First-principles data

surface reaction HCHO(ads) → CH$_{2}$(ads) + O(ads) on Ir(111) precovered with 1.9 ethylcyclopentadienyl groups per nm², 1.61 nm² surface supercell | r2SCAN+rVV10//rev-vdW-DF2 (remark: the same calculation in rev-vdW-DF2 missed its lab check on clean surfaces' barriers; an adsorbed state may be short-lived) | E$_{TS}$ − E(separately adsorbed products): 1.20 eV
Si$_{2}$H$_{6}$* dissociation to 2 SiH$_{3}$* on CoSi(100) (mixed Co/Si termination) with a CO coverage of 3.4 nm⁻², 1.17 nm² surface supercell | r2SCAN+rVV10//rev-vdW-DF2 (remark: the same calculation in rev-vdW-DF2 missed its lab check on clean surfaces' barriers; the slab's lower magnetic state isn't used) | E$_{TS}$ − E(separately adsorbed products): 1.14 eV | TS energy vs. gas-phase reactant: -2.09 eV
reaction Al(CH3)3* → Al(CH3)2* + CH3* on Al-terminated γ-TiAl(110) precovered with 4.4 N(CH3)2 per nm², 1.37 nm² surface supercell | r2SCAN+rVV10//rev-vdW-DF2 (remark: the same calculation in rev-vdW-DF2 missed its lab check on clean surfaces' barriers; the layer rearranges into a higher form than its reference, and a lower one may exist; the saddle has no imaginary mode on a rigid slab; the slab's lower magnetic state isn't used) | E$_{TS}$ − E(separately adsorbed products): 1.47 eV